Computed values

Task: estimate the PET-MAD-S 1.6 (machine-learned potential) result for LiTl2GaF6 (P-3m1) (remark: without LO-TO splitting).
Answer: maximum zone-center phonon frequency (no LO-TO splitting) 577 cm⁻¹

Task: estimate the r2SCAN result for La2W4SiGe3C2 (I4mm) (-0.8% uniaxial strain along [110]) (remark: without LO-TO splitting).
Answer: maximum zone-center phonon frequency (no LO-TO splitting) 759 cm⁻¹

Task: estimate the rev-vdW-DF2 result for 1T-HfTe2 (P-3m1, trigonal) (remark: without LO-TO splitting).
Answer: maximum zone-center phonon frequency (no LO-TO splitting) 179 cm⁻¹

Q: What does PET-OMat-S (machine-learned potential) give for Li2MgCdN2 (R3m, rhombohedral) (remark: without LO-TO splitting)?
A: The maximum zone-center phonon frequency (no LO-TO splitting) is 520 cm⁻¹.

Task: estimate the HSEsol result for 2H-Ag (remark: without LO-TO splitting).
Answer: maximum zone-center phonon frequency (no LO-TO splitting) 177 cm⁻¹

Q: What does HSE06 give for W3N (P6_322, hexagonal) (remark: without LO-TO splitting)?
A: The maximum zone-center phonon frequency (no LO-TO splitting) is 648 cm⁻¹.

Task: estimate the PBEsol result for K2CaCd2Te4 (C2/m, monoclinic) (remark: without LO-TO splitting).
Answer: maximum zone-center phonon frequency (no LO-TO splitting) 197 cm⁻¹

Task: estimate the r2SCAN result for Mo2Ag2Cu (I4mm) (at 4 GPa) (remark: without LO-TO splitting).
Answer: maximum zone-center phonon frequency (no LO-TO splitting) 234 cm⁻¹